First-principles data

TiAl2(100) surface (space group Cmmm), slab thickness = 11.8 Å | DFT-r2SCAN | workfunction: 4.25 eV
hexagonal lanthanum sesquioxide (space group P-3m1) | DFT-PBE | theoretical largest energy gap near the Fermi level: 3.880 eV | theoretical HOMO-LUMO gap: 3.880 eV; vs experimental value: band gap 6.0 eV (indirect, approximate)
Nb2AlC MAX phase | DFT-PBE | formation energy per atom: -0.58 eV atom⁻¹
In2GaAlSe4S2 (space group P1) | DFT-r2SCAN | hole conductivity effective mass (directional harmonic mean): 0.596 mₑ | mixing energy relative to In2GaAlSe6 and In2GaAlS6 in the R3 structure: 9.638 meV per atom
Sn2SiGe3 (space group P3m1) | DFT-PBE | C33: 110.8 GPa | C44: 31.28 GPa
Nb2AsP (space group Imm2) | DFT-PBEsol (remark: doubtful) | DOS within ~0.2 eV of EF: 0.185 states/eV per atom | average band velocity magnitude at EF: 3.056 10⁵ m/s
sodium manganese(III) oxide (NaMnO2) (space group P-1), neutral Mn vacancy, 32-atom supercell, elemental reference states | DFT-PBEsol (remark: doubtful) | energy of formation: 3.14 eV
ZrP2 (space group Pnma), (010) surface, 7.0 Å film | DFT-PBEsol | γ_surf: 1.65 J m⁻²